{"compound": "Au4Cu4In", "space_group": "I4/m", "system": "(100) surface, 8.0 Å film", "method": "GGA-PBEsol", "vacuum work function [eV]": 4.52}